DFT results

Within PBEsol, hexagonal PbSiC₂ in P6₃mc is found to have a lowest zone-center optical phonon frequency (negative if imaginary) of 53.65 cm⁻¹. Within PBE, chalcopyrite magnesium silicon nitride is found to have a lowest zone-center optical phonon frequency (negative if imaginary) of 290.6 cm⁻¹ and a mean electronic dielectric constant ε∞ of 4.451. Within GFN1-xTB (tight binding), rhombohedral ordered AlP₀.₅As₀.₅ in R3m (+1.5% axial strain in the [112̄0] direction) is found to have a lowest zone-center optical phonon frequency (negative if imaginary) of 65.79 cm⁻¹. Within r2SCAN, AlB2-type magnesium diboride in P6/mmm (+1.5% axial strain in the [11̄00] direction) is found to have a lowest zone-center optical phonon frequency (negative if imaginary) of 333.9 cm⁻¹. Within MACE-MPA-0 (machine-learned potential), FePdAgIn in F-43m is found to have a lowest zone-center optical phonon frequency (negative if imaginary) of 102.4 cm⁻¹. Within r2SCAN, SnHfO4 in Cmmm is found to have a lowest zone-center optical phonon frequency (negative if imaginary) of 122.9 cm⁻¹. tetragonal MoPt in P4/mmm (in the CoPt lattice) was studied in PBEsol, where its lowest zone-center optical phonon frequency (negative if imaginary) equals 210.7 cm⁻¹. sinoite (disilicon dinitride oxide) (at 8 gigapascals) was studied in PET-OMAD-S (machine-learned potential), where its lowest zone-center optical phonon frequency (negative if imaginary) equals 214.7 cm⁻¹. Within PET-OMat-S (machine-learned potential), tetragonal CoRuAl₂ in P4/mmm is found to have a lowest zone-center optical phonon frequency (negative if imaginary) of 174.7 cm⁻¹. HP3-silicon disulfide (biaxial ε∥ = +0.8%, (001) plane) was studied in PET-OMAD-S (machine-learned potential), where its lowest zone-center optical phonon frequency (negative if imaginary) equals 110.2 cm⁻¹. Within PBE+D3(BJ), 1T-niobium diselenide is found to have a lowest zone-center optical phonon frequency (negative if imaginary) of 150.9 cm⁻¹. Within SevenNet-0 (machine-learned potential), HfZrO4 in P-4m2 (+1.5% biaxial strain in the (001) plane) is found to have a lowest zone-center optical phonon frequency (negative if imaginary) of -38.96 cm⁻¹. LiKBr2 in P4/mmm was studied in PET-OMAD-S (machine-learned potential), where its lowest zone-center optical phonon frequency (negative if imaginary) equals -167.3 cm⁻¹. trigonal GaAl₂N₃ in P3m1 (in the ScAl₂N₃ lattice) was studied in PBEsol, where its lowest zone-center optical phonon frequency (negative if imaginary) equals 148.9 cm⁻¹. CdTiPAs in R3m (-1% biaxial strain in the (0001) plane) was studied in PET-MAD-S 1.6 (machine-learned potential), where its lowest zone-center optical phonon frequency (negative if imaginary) equals 50.73 cm⁻¹. half-Heusler yttrium platinum bismuthide ((111) in-plane biaxial strain of -4.5%, no out-of-plane cell relaxation) was studied in LDA, where its lowest zone-center optical phonon frequency (negative if imaginary) equals 145.9 cm⁻¹. Within r2SCAN, trigonal ordered Al₀.₅Ga₀.₅N in P3m1 is found to have a lowest zone-center optical phonon frequency (negative if imaginary) of 194.8 cm⁻¹. B1 scandium nitride (biaxial ε∥ = -1%, (001) plane) was studied in SevenNet-l3i5 (machine-learned potential), where its lowest zone-center optical phonon frequency (negative if imaginary) equals 288.8 cm⁻¹. InGaO₃ II (+1.5% axial strain in the [0001] direction) was studied in PBEsol, where its lowest zone-center optical phonon frequency (negative if imaginary) equals 81.96 cm⁻¹, its mean electronic dielectric constant ε∞ equals 4.574 and its direction-averaged n(0) equals 2.139. Within SevenNet-0 (machine-learned potential), Au2AgSn2 in I41/amd is found to have a lowest zone-center optical phonon frequency (negative if imaginary) of -28.85 cm⁻¹. Within PET-MAD-S 1.6 (machine-learned potential), normal spinel magnesium indium sulfide is found to have a lowest zone-center optical phonon frequency (negative if imaginary) of 55.17 cm⁻¹. Within PET-OMat-S (machine-learned potential), tetragonal niobium phosphide (NbP) in I4₁md (biaxial ε∥ = -0.5%, (001) plane) is found to have a lowest zone-center optical phonon frequency (negative if imaginary) of 178.1 cm⁻¹. stannite-type copper cadmium tin selenide (biaxial ε∥ = -2.4%, (001) plane) was studied in PBEsol, where its lowest zone-center optical phonon frequency (negative if imaginary) equals 44.56 cm⁻¹. PbMoCSn in P3m1 was studied in PET-OMat-S (machine-learned potential), where its lowest zone-center optical phonon frequency (negative if imaginary) equals 34.47 cm⁻¹. CaSeO4 in I41/a was studied in PBEsol, where its lowest zone-center optical phonon frequency (negative if imaginary) equals 142.8 cm⁻¹. Within MACE-MPA-0 (machine-learned potential), tetragonal TaTiO₄ in P4̄2₁m is found to have a lowest zone-center optical phonon frequency (negative if imaginary) of 86.33 cm⁻¹. wurtzite SiGe in P63mc (-1.2% uniaxial strain along [11-20]) was studied in LDA, where its lowest zone-center optical phonon frequency (negative if imaginary) equals 71.68 cm⁻¹. trigonal MgGeZnO₃ in P3m1 (in the MgCdZnO₃ lattice) was studied in PBEsol, where its lowest zone-center optical phonon frequency (negative if imaginary) equals -27.58 cm⁻¹. epsilon-FeSi in P213 (+2.4% uniaxial strain along [001]) was studied in PBEsol, where its lowest zone-center optical phonon frequency (negative if imaginary) equals 201.7 cm⁻¹. rhombohedral Li₂ZrWO₆ in R3 was studied in MACE-MPA-0 (machine-learned potential), where its lowest zone-center optical phonon frequency (negative if imaginary) equals 132.0 cm⁻¹. Within PBEsol, orthorhombic Ga₃PAs₂ in Imm2 is found to have a lowest zone-center optical phonon frequency (negative if imaginary) of 75.84 cm⁻¹. A two-dimensional structure of gallium nitride (GaN) was studied in PBE, where its lowest zone-center optical phonon frequency (negative if imaginary) equals 284.2 cm⁻¹.